First-principles data

r2SCAN gives tetragonal CaIrSi in P4/nmm an imaginary part of the interband dielectric function at 0.5 eV of 8.4, an imaginary part of the interband dielectric function at 0.75 eV of 2.4, an imaginary part of the interband dielectric function at 1 eV of 6.5, an imaginary part of the interband dielectric function at 1.25 eV of 16, an imaginary part of the interband dielectric function at 1.5 eV of 25 and an imaginary part of the interband dielectric function at 2 eV of 14.